DFT results

CdAlGaTe4 (cadmium aluminum gallium telluride) in #82 was studied in LAK, where its CBM effective mass equals 0.57 m0.
rock-salt LiCl ((110)-plane biaxial strain: +4.5%) was studied in GGA-PBE, where its CBM effective mass equals 0.47 m0.
Within GGA-PBE, GeSi2O6 in C222 (+1.5% uniaxial strain along [010], other dimensions held) is found to have a CBM effective mass of 0.54 m0.
Within r²SCAN, Hf3N2O3 in #63 (under uniaxial strain of +2.25% in the [001] direction) is found to have a CBM effective mass of 0.91 m0.